{"formula": "NaTlO2", "sg": "I4_1/amd, no. 141", "case": "Na-site Hg, 1 in 8", "xc": "HSE06", "calculated maximum gap around the Fermi energy [eV]": 0.836, "calculated ε(lowest unoccupied) − ε(highest occupied) [eV]": 0.000}
{"formula": "NaGeSbO5", "sg": "C2/c, no. 15", "case": "Ge-site Ga, 1 in 6", "xc": "r²SCAN", "total spin moment per cell [Bohr magnetons]": 1, "largest local magnetic moment (spin contribution) [Bohr magnetons]": 0.234}